First-principles data

| compound | system | functional | remark | excess stress per face along the cell's 5.04 Å edge (positive if tensile) [N/m] | excess stress per face perpendicular to the cell's 5.04 Å edge (positive if tensile) [N/m] |
|---|---|---|---|---|---|
| a free-standing (101) film of 8 cation layers cut from polar orthorhombic (Pca21) Hf0.5Zr0.5O2 | polar axis c, Hf and Zr in alternate planes, with 3 H2O taken up on each face per 37 Å² cell | r²SCAN+rVV10 | not checked against measurements; includes the effect of the field from its faces' net charge; it may have no barrier to the lower form; only metastable | -1.12 | -0.50 |